DFT results

compound  space group  system  theory  work function [eV]
BaLaZn2Si2  P-3m1  (11-20) surface, 8.5 Å film  PBEsol  3.16
rhombohedral Ti3Ru4Zn(11-20) surface  R-3m  10.7 Å film  PBEsol  4.63
LaScSe2  R-3m  (11-20) surface, 4.0 Å film  r²SCAN+D3(BJ)+SOC  2.67
CoPtSe4  P2/m  sheet, 2 layers  PBEsol  5.39